Crystal & Space group & Functional & Formation energy [eV/atom] \\
\hline
tetragonal Ba$_4$Hf$_3$O$_{10}$ & I4/mmm, no. 139 & HSE06 & -3.37 \\
monoclinic SnO(SO$_4$) & C2/c, no. 15 & r2SCAN & -1.51 \\